Computed values

We ran DFT-r2SCAN on cubic Lu2CuAu [No. 225] (remark: without LO-TO splitting) and found that its highest zone-center phonon frequency is 123 cm-1. We ran DFT-HSE06 on monoclinic Na2In2OSe3 [No. 5] and found that its calculated smallest direct gap is 2.212 eV, its shear modulus (Hill average) is 10.70 GPa, its Young's modulus (Hill average) is 28.83 GPa, its Poisson's ratio (Hill average) is 0.348, its longitudinal speed of sound in a polycrystal is 3.294 km/s and its transverse speed of sound in a polycrystal is 1.591 km/s. We ran DFT-r2SCAN on trigonal Mg2EuAs2 [No. 164] and found that its lowest optical phonon at the zone centre (negative if imaginary) is 98.00 cm⁻¹. We ran DFT-HSE06 on monoclinic VPtGe [No. 11] and found that its lowest optical phonon at the zone centre (negative if imaginary) is 105.5 cm⁻¹. We ran M08-HX on rhombohedral ordered PbS0.2Te0.8 [No. 166] and found that its calculated band gap is 3.47 eV. We ran vdW-DF-cx on HfSnPt2Se8 [P2/m] (+1.2% uniaxial strain along [100]) and found that its volume is 23.6 Å³/atom. We ran DFT-PBEsol on BeZnSnSiP4 [I-4] and found that its calculated smallest direct gap is 1.270 eV. When cubic Zr4C3O [No. 221] is calculated with DFT-PBEsol, the bulk modulus is 239 GPa.